DFT results

* SiCl₃I* → SiCl₃* + I* on the Si-terminated NiSi₂(111) surface: harmonic transition-state theory on r2SCAN+rVV10//rev-vdW-DF2 (remark: the same calculation in rev-vdW-DF2 missed its lab check on barriers) log10(kf/s⁻¹) at 200 °C 6.8, log10(kf/s⁻¹) at 300 °C 7.8, log10(kf/s⁻¹) at 400 °C 8.5, log₁₀(k_−1/s⁻¹), reverse step, per site with θ = 1 for each reacting adsorbate, T = 300 °C -4.1, log10 of the reaction probability per incident gas molecule at 300 °C -4.9
* interstitial H in amorphous In-Zn oxide (In:Zn = 5:1), 174-atom sample no. 2, Fermi level at the conduction band minimum, against ½H2: r2SCAN (remark: a learned potential made the glass; not checked against measurements; the trap may ionise in a larger cell) minimum E_form over sites (q = -1, hydroxyl next to 2 trapped electrons) 0.67 eV
* single H trapped at an O vacancy in amorphous Ga–Zn–O with an Ga:Zn cation ratio of 2:1, charge -1, with H bonded to Ga at 1.61 Å, Ga at 1.75 Å, and 2.57 Å from the nearest O: r2SCAN (remark: a learned potential made the glass; this method's wavenumbers just missed their lab check) highest harmonic wavenumber of H 1884 cm⁻¹, net atomic charge of H from Bader analysis -0.47 e
* gaseous BaI, name: barium monoiodide: binary-encounter-Bethe (BEB) theory on Hartree-Fock orbitals with an ωB97M-V threshold (remark: not checked against measurements; too low, as an outer core shell is left out) total electron ionization cross section at 50 eV 12.6 Å², total electron ionization cross section at 70 eV 11.4 Å², total electron ionization cross section at 100 eV 9.80 Å², total electron ionization cross section at 200 eV 6.58 Å², total electron ionization cross section at 500 eV 3.42 Å², total electron ionization cross section at 1000 eV 1.97 Å²
* gaseous Mo(NtBu)2Br2⁺, doublet, cation of: dibromobis(tert-butylimido)molybdenum: ωB97X-D3(BJ) Hirshfeld charge on Mo 0.72 e, Hirshfeld charge on each tert-butylimido ligand 0.21 e, net charge on each Br atom from Hirshfeld population analysis -0.07 e, Mo Hirshfeld spin population -0.24, Hirshfeld spin population on each tert-butylimido ligand 0.62, Hirshfeld ρs per Br atom 0.00
* beta-trisilicon tetranitride, Ti-for-Si substitution, neutral, 1e20 defects/cm³: PBEsol (partly with r2SCAN force constants) + T-matrix and Boltzmann transport (remark: the same calculation in r2SCAN missed its lab check; this method makes the pure crystal's conductivity far too high) mean phonon-defect scattering rate at 2 THz (force-constant perturbation only) 0.70 ns⁻¹, mean phonon-defect scattering rate at 3 THz (force-constant perturbation only) 6.2 ns⁻¹, mean phonon-defect scattering rate at 4 THz (force-constant perturbation only) 11 ns⁻¹, mean phonon-defect scattering rate at 6 THz (force-constant perturbation only) 78 ns⁻¹, mean phonon-defect scattering rate at 8 THz (force-constant perturbation only) 86 ns⁻¹, mean phonon-defect scattering rate at 12 THz (force-constant perturbation only) 58 ns⁻¹
* H-capped germanium (100)-(2×1) surface, one H on each atom of the dimers, GeCl4 adsorbed, 1.28 nm² cell: ωB97M-V//r2SCAN+rVV10 (remark: not checked against measurements) adsorption energy for molecular (undissociated) adsorption, negative if favourable -0.48 eV
* hydroxylated β-Ga₂O₃(010) with 5.8 terminal and 5.8 bridging OH/nm², reaction O-H* + InMe2(dmp) → O-InMe(dmp)* + CH4 (first ligand exchange; dmp = 3-dimethylaminopropyl), 1.37 nm² cell: r2SCAN+rVV10 qB(reacting H, TS) 0.53 e, qB(reacting In, TS) 1.39 e, qB(reacting C, TS) -0.46 e
* a-Al₂O₃ with a surface OH coverage of 7.2 per nm², butyltrihydroxysilane adsorbed, 1.11 nm² cell: transition-state theory on HSE06-D3(BJ)//r2SCAN+rVV10 (remark: not checked against measurements; one patch of a glass that a learned potential made; the slab has a lower form) Ea(molecular desorption, 250 °C) in the Arrhenius rate law 1.96 eV, 150 °C rate constant for desorption as the intact molecule, as log10(k/s⁻¹) -2.2, 250 °C rate constant for desorption as the intact molecule, as log10(k/s⁻¹) 2.3, 350 °C rate constant for desorption as the intact molecule, as log10(k/s⁻¹) 5.3, 450 °C rate constant for desorption as the intact molecule, as log10(k/s⁻¹) 7.5
* anosovite-type tritantalum pentanitride, Si-for-N substitution, on the 8f site with 4 Ta neighbours at a mean 2.12 Å: r2SCAN (remark: a lower state may be missing) unpaired-electron count n_unp at a net charge of +7 0.0, unpaired-electron count n_unp at a net charge of +5 0.0, unpaired-electron count n_unp at a net charge of +3 0.0, unpaired-electron count n_unp at a net charge of +2 1
* Al₀.₇₅Sc₀.₂₅N (wurtzite), La content 2.08% of cation sites, stress-free, one quasi-random Al35Sc12LaN48 cell, single domain: PBEsol (remark: the same calculation in r2SCAN+rVV10 missed its lab check) d33 17.8 pm/V, d31 -6.7 pm/V, d15 -3.8 pm/V, d33,f of a substrate-clamped film along the c axis 10.36 pm/V
* germanium monolayer on silicon (001)-(2×1), hydrogen-passivated away from the reaction site, reaction AsHC(CH3)3* → AsH2* + CH2C(CH3)2(g) (β-hydride elimination; the group's β H atom goes to the As atom that bore the alkyl) at the two atoms of one dimer (Ge-AsHC(CH3)3 and Ge-H), 2.36 nm² cell: transition-state theory on RPBE//r2SCAN+rVV10 (remark: not checked against measurements; a lower path may exist; a structure isn't fully relaxed) common logarithm of the reaction rate constant over the barrier (s⁻¹) at T = 400 °C 1.6, common logarithm of the reaction rate constant over the barrier (s⁻¹) at T = 600 °C 4.5, common logarithm of the reaction rate constant over the barrier (s⁻¹) at T = 800 °C 6.3, common logarithm of the reaction rate constant over the barrier (s⁻¹) at T = 1000 °C 7.5
* net reaction Rh(CH₂CHCH₂)₃ + 51/2 O₃ → Rh + 9 CO₂ + 51/2 O₂ + 15/2 H₂O (solid Rh, all other species gaseous): r2SCAN+rVV10//rev-vdW-DF2 (remark: this method missed its lab check, putting depositions too far uphill) E_elec(products) − E_elec(reactants) -99.94 eV, reaction free energy at 200 °C with each gas at 1 bar -110.12 eV, reaction free energy at 300 °C with each gas at 1 bar -112.34 eV, reaction free energy at 400 °C with each gas at 1 bar -114.51 eV
* Cu (Fm-3m), free-standing 1.15 nm diameter [110] nanowire, 23 atoms per repeat: RPBE on rescaled r2SCAN geometries (remark: this method missed its lab check on elements' work functions) electron work function 4.35 eV
* Σ3 [1-10] (77-8)/(-1-14) asymmetrical tilt grain boundary in bcc molybdenum: LAK + Landauer transport (remark: the same calculation in r2SCAN missed its lab check) area-normalized resistance 0.737 fΩ m², mean electron reflectivity seen from the (77-8) grain 45.8 %, mean electron reflectivity seen from the (-1-14) grain 46.9 %, Landauer conductance per unit cross-sectional area 0.6294 ×10¹⁵ S/m²
* rutile-type TiO₂ with 1 Sc and 1 V substituted on the Ti sublattice per 8-formula-unit cell, lowest arrangement found, stress-free, space group P1, the ideal rutile cell's axes a ≤ b: r2SCAN+rVV10 (remark: this method missed its lab check; the cell is polar, so this may be a frozen ferroelectric's response; undoped rutile TiO2 comes out much too soft) soft-mode frequency (E ∥ a) 100 cm⁻¹, ω_soft (E ∥ b) 116 cm⁻¹, polar soft-mode frequency ωSM along c 132 cm⁻¹, soft-mode fraction of the ionic dielectric constant along a 0.18, soft-mode share of the b-axis lattice permittivity 0.12, relative contribution of the soft mode to the lattice dielectric constant along c 0.12